- AgF6InRb2 (space group I4/m): HSE06 hybrid DFT calculated E_gap 4.08 eV
- As2I2SnTe3 (space group R-3m): r²SCAN+rVV10 E_form -0.16 eV/atom
- NaTlAl2Se4 (space group I422): r²SCAN+rVV10 density ρ 5.08 g/cm3, decomposition energy (negative if stable) 13 meV/atom, cohesive energy per atom 3.75 eV/atom
- LiNbO3-type MgO3Ti (space group R3c), temperature: 600: Boltzmann equation in PET-MAD, on a structure that the potential relaxed and DFT didn't coherence (tunnelling) conductivity normalised to total κL at 600 K (BTE, MLIP force constants) 14 %, fractional four-phonon scattering rate Γ4/Γ_tot of heat-carrying phonons at 600 K from the Boltzmann transport equation (BTE) using an ML interatomic potential 8 %, κ-weighted median phonon MFP (MLIP, BTE, 600 K) 9.9 nm
- BaCdSr (space group I4mm): r2SCAN meta-GGA average volume per atom 43.7 Å3/atom
- FMoO3Rb (space group P2_1/m): r2SCAN meta-GGA average volume per atom 17.2 Å3/atom
- GaSeCl (space group Pnnm): HSE06 hybrid DFT calculated E_gap 3.73 eV
- NiAs-type MgSe: r2SCAN meta-GGA effective mass of electrons 0.37 mₑ
- GePdS3 (space group Pmma): r²SCAN+rVV10 average volume per atom 21.3 Å3/atom
- Ge2O6SrZn (space group C2/m): HSE06 hybrid DFT average volume per atom 13.0 Å3/atom
- Rb2LiSbCl6 (space group Fm-3m): r²SCAN+rVV10 average volume per atom 27.2 Å3/atom
- AlCaO6Tc (space group F-43m): r2SCAN meta-GGA (remark: without LO-TO splitting) highest optical phonon frequency at Γ 926 cm^-1
- MgPdZn (space group P4/nmm): DFT (PBEsol) average volume per atom 16.4 Å3/atom
- SeSiTe (space group I2_12_12_1): r²SCAN+rVV10 average volume per atom 29.5 Å3/atom
- BaPbSn4 (space group P6/mmm): r2SCAN meta-GGA E_form -0.31 eV/atom
- AlAuZn (space group F-43m): r2SCAN meta-GGA net spin moment 0.00 μ_B/atom
- Al2Ga2Li (space group I4/mmm): r2SCAN meta-GGA average volume per atom 18.5 Å3/atom
- ClLaO (space group R-3m): HSE06 hybrid DFT calculated E_gap 5.50 eV
- iridarsenite (IrAs2) (space group P21/c): r2SCAN meta-GGA static dielectric constant ε0 24.5
- LiMgBe4 (space group F-43m): r2SCAN meta-GGA density ρ 1.70 g/cm3, decomposition energy (negative if stable) 85 meV/atom, cohesive energy per atom 3.01 eV/atom, density of states at the Fermi level 0.22 per eV per atom
- HgTaS2 (space group Aem2), wavelength: 1100, thickness: 10: r2SCAN meta-GGA minimum plasma energy over polarizations 0.99 eV, ratio of the two largest principal plasma energies (smaller/larger) 0.57, energy width ΔE of the transparent range above the lowest plasmon resonance 0.00 eV, R at 1100 nm 50 %, LSPR quality factor −ε′/ε″ (λ = 1100 nm) 0.76, color coordinate L* 57
- Ba2O6WZn (space group Fm-3m): HSE06 hybrid DFT E_form -2.50 eV/atom
- Na2Al2Si3O10·2H2O (space group Fdd2): r2SCAN meta-GGA net spin moment 0.00 μ_B/atom
- SrGa (space group Cmcm): r2SCAN meta-GGA net spin moment 0.00 μ_B/atom
- BaGaPb2Zn (space group I4mm): r2SCAN meta-GGA calculated E_gap 0.00 eV
- Cd2Cs2SbSn (space group P4mm): r2SCAN meta-GGA net spin moment 0.00 μ_B/atom
- Ba2BiBr2Sb (space group P-4m2): r²SCAN+rVV10 average volume per atom 34.2 Å3/atom
- GePd2Te6 (space group P-3m1): r2SCAN meta-GGA hyperbolic bandwidth 0.00 eV, C* (CIE L*C*h) 3, color coordinate L* 91, a* (redness/greenness) -1, CIE b* 3, minimum plasma energy over polarizations 4.00 eV
- Na2AuSb (space group Cmcm): r2SCAN meta-GGA density ρ 5.89 g/cm3, decomposition energy (negative if stable) -53 meV/atom
- Ir5PtSnTi (space group P4/mmm): r2SCAN meta-GGA E_form -0.47 eV/atom
- Al3CuPd4 (space group Im-3m), wavelength: 633, thickness: 10: PBEsol, from the optical spectrum free-carrier plasma energy 6.29 eV
- Cl4In2Zn (space group Pnma): r²SCAN+rVV10 calculated E_gap 3.50 eV